First-principles data

formula & case & functional & remark & result \\
\hline
vacant O site near the boundary between Al$_2$SiO$_5$ and GaN(0001) & 2.5 Å deep in amorphous Al$_2$SiO$_5$, from the N-face GaN(000-1) interface (no. 2), at a site with bonds to 1 Al and 1 Si & r2SCAN & one site in one model; a metastable level in HSE06; a nearby site is lower; a lower state of another sort isn't counted; not converged with the cell's size; a lower structure may be missing; the same calculation in HSE06 missed its lab check & Fermi level position above the GaN VBM where the stable charge state changes between +2 and +1 1.71 eV \\
vacant O site near the boundary between SiO$_2$ and GaN(1-100) & site in the amorphous SiO$_2$ film, 1.5 Å off interface 1, CN = 2 (Si) & HSE06 & one site in one model; the defect moves or rebonds away from this site; this method missed its lab check & Fermi level position above the GaN VBM where the stable charge state changes between +2 and 0 2.64 eV; E$_c$ − E(+2/0), GaN 0.58 eV; thermodynamic transition level ε(+2/0) relative to the valence band maximum of amorphous SiO$_2$ 3.58 eV; depth of the (+2/0) defect level below the conduction band edge of amorphous SiO$_2$ 3.90 eV \\
vacant N site near the boundary between Si$_3$N$_4$ and GaN(1-100) & distance from interface 2 into GaN = 3.4 Å, 4 bonds to Ga & r2SCAN & one site in one model; the same calculation in HSE06 missed its lab check & Fermi level position above the GaN VBM where the stable charge state changes between +1 and 0 2.19 eV \\